## α-B (space group R-3m), +3.6% shear strain between [1-100] and [0001]
PBE results
hole effective mass mh* harmonically averaged over directions: 0.281 m₀
lab value: unstrained B (β-rhombohedral, R-3m): hole mass = 1.8 m_e

## GeSi7 (space group Pmm2)
PBEsol results
V/N: 20.4 Å3/atom